First-principles data

At the DD-r2SCAN level, Sr on Hf's site in HfO2 [Pca21] (net spin 2 μB at charge +2 and 1 μB at charge +1, in a metastable form at charge +1) (remark: the same atoms are lower as another defect; the host itself traps this carrier about as well) shows a (2+/+) level relative to the valence band maximum of 1.03 eV and a (2+/+) level's depth below the conduction band minimum of 5.84 eV. At the DD-r2SCAN level, a native phosphorus interstitial (P_{i}) in InP (spin state with total moment 0 μB for defect charge +3 and 1 μB for defect charge +2) (remark: one charge is never the lowest (negative U)) shows a (3+/2+) level relative to the valence band maximum of 0.19 eV and a (3+/2+) level's depth below the conduction band minimum of 1.29 eV. According to rev-vdW-DF2, the Ni-adatom defect on free-standing monolayer GeSe in the puckered phase (remark: the same atoms are lower as another defect; its spin or shape changed in this method; such values missed their lab check) has a (0/−) level relative to the valence band maximum of 1.20 eV, a (0/−) level's depth below the conduction band minimum of -0.01 eV and an ε(0/-1) − E_vac of -3.51 eV. According to r2SCAN with HSE06 band edges, Si on O's site in rhombohedral LaAlO3 [R-3c] (remark: not converged with the cell's size; r2SCAN misplaces the host's 4f levels; a charge may not be stable; the host's gap may be too narrow) has a (−/2−) level relative to the valence band maximum of 4.14 eV and a (−/2−) level's depth below the conduction band minimum of 1.18 eV.